According to r²SCAN, an In atom (neighbours O at 2.06, 2.11, 2.20 and 2.21 Å; nearest metal Zn at 3.02 Å; 1.96 Å from the defect) with the most spin in its sphere at an O vacancy (charge +1; the missing O was bonded to 1 In, 1 Ga and 2 Zn; nearest metals Ga at 1.9 Å, In at 2.0 Å, Zn at 2.0 Å, Zn at 2.8 Å and Zn at 2.9 Å) in amorphous multicomponent oxide with In, Ga and Zn cations in a mole ratio of 5:1:6 (remark: not checked against measurements; a learned potential made the glass; it may ionize in a larger cell; this method's Ga and In couplings were 30 to 70% too small in two measured radicals; the isotropic part lacks core polarization; this form is never the stable one in HSE06) has an A_iso(¹¹⁵In) of 2236 MHz, a ¹¹⁵In hyperfine interaction along the principal axis of weakest coupling of 2156 MHz, a principal value of A(¹¹⁵In) with the second-largest magnitude of 2158 MHz and a principal value of A(¹¹⁵In) with the largest magnitude of 2395 MHz.
According to harmonic transition-state theory on RPBE//rev-vdW-DF2, the reaction SiOC(CH3)(CHC(CH3)(O))* → acac* + Si* on Ru(0001) (acac: acetylacetonate) has a log₁₀ of the forward rate constant kf (s⁻¹) at 200 °C of 7.6, a log₁₀ of the forward rate constant kf (s⁻¹) at 300 °C of 8.6, a log₁₀ of the forward rate constant kf (s⁻¹) at 400 °C of 9.2 and a log10 of the reverse reaction rate per site in s⁻¹ at unit coverages and 300 °C of 8.4.
According to rev-vdW-DF2, dissociation of adsorbed C2H2 into 2 adsorbed CH on Rh(111) at a N precoverage of 4.0 nm⁻² (supercell area of 1.01 nm²) (remark: this method missed its lab check on clean surfaces' barriers; the saddle has no imaginary mode on a rigid slab; DFT didn't follow the whole path) has an intrinsic activation energy of the surface step, from the adsorbed reactant of 0.66 eV and an Ea,rev (from separately adsorbed products) of 0.80 eV.
At the r²SCAN+rVV10 level, the band of the bend of GeH bonded to three Ge (2 modes per cell) at the reacting site before the step SiH3CH3(g) → SiH2CH3* + H* (at two bonded surface atoms (bare Ge and bare Ge)) on otherwise H-saturated Ge(110) surface (1.4 nm² surface cell) shows an intensity-weighted band centre (harmonic) of 578 cm^-1 and a harmonic vibrational frequency upon H-to-D isotopic substitution of 412 cm^-1.
According to r²SCAN ΔSCF on r²SCAN+rVV10 geometries, a surface O atom (bonded to H and Zr; accepting an H bond from O; 0.3 Å above the adsorbate-free surface's top heavy atom) beside intact adsorbed SiMe2(NMe2)2 on hydroxylated monoclinic ZrO2 (-111) facet with 4.5 μ-OH groups per nm² (coverage = 0.75/nm2) (remark: its lab check passed, but had no case like this; a bond of the surface opens) has a binding energy Eb of the oxygen 1s level with respect to the vacuum level of the surface without adsorbates (calibrated to one measured line) of 535.37 eV, a ΔBE(O 1s) vs. the substrate peak of 0.70 eV, a ΔBE_initial(O 1s) vs. substrate peak of -0.30 eV and an O 1s XPS shift due to final-state effects, measured from the substrate's own peak of 1.00 eV.
According to HSE, a substitutional potassium dopant (K_Si) in diamond cubic silicon (remark: this charge state isn't settled) has a dNN(K–Si) at q = +2 of 2.96 Å and a Δr(K) from the lattice site, q = +2 of 0.48 Å.
At the LAK on r²SCAN geometries level, an O atom (bonded to 2 Ga and 1 Zn at 1.83 to 1.95 Å) in low-density non-crystalline InGaZnO4 (mass density 5.24 g/cm³) (melt-quench model no. 3, without defects) (remark: such values missed their lab check; a learned potential made the glass) shows a ¹⁷O QCC (C_Q) of 3.51 MHz.
According to r²SCAN+rVV10, the reaction WCl5 → WCl5* (between the inhibitors) at a full inhibitor layer of butanethiol (bound by BuSH → C4H9* + S* + ½ H2; 2.7 per nm²) on clean W(110) (surface cell area 1.48 nm²) (remark: not checked against measurements; the inhibitors move aside, over an unknown barrier) has a reaction energy from the separated reactants to the adsorbed products of -2.31 eV.
According to GGA-PBEsol, Be/Sn co-doped zinc-blende GaN (16.7% Be and 16.7% Sn, as fractions of cation sites) (fully relaxed, single Ga32Be8Sn8N48 SQS) (remark: not checked against measurements) has a total energy difference with respect to the wurtzite phase of -7.2 meV per formula unit.
According to PW6B95-D3(BJ)//ωB97X-D3(BJ), the gas-phase reaction Si(OCH3)3(CH2CH2CH3) + cyclo[OSiH2OSiH2] → Si(OCH3)2(CH2CH2CH3)(OSiH2OSiH2OCH3) (second reactant: a molecular model of a siloxane ring of two Si; surface modeled: silica) (remark: not checked against measurements) has a ΔrH(298 K) of -157.0 kJ mol⁻¹.
At the PBEsol on rescaled r²SCAN geometries level, the interstitial-interstitial H–O complex in copper (Cu) (Fm-3m, #225) (108-site cell, pair separation 5.08 Å, no common host neighbours, H with 6 and O with 6 Cu neighbours) (remark: not checked against measurements) shows a binding energy Eb (positive values indicate an attractive interaction) of -0.005 eV.
According to B2GP-PLYP-D3(BJ)//ωB97X-D3(BJ), the gas-phase electron-impact dissociative ionization Co(CO)2(NO)(NH3) + e⁻ → NH3⁺ + Co(CO)2(NO) + 2e⁻ (remark: not checked against measurements) has a 0 K thermochemical threshold energy of 11.09 eV.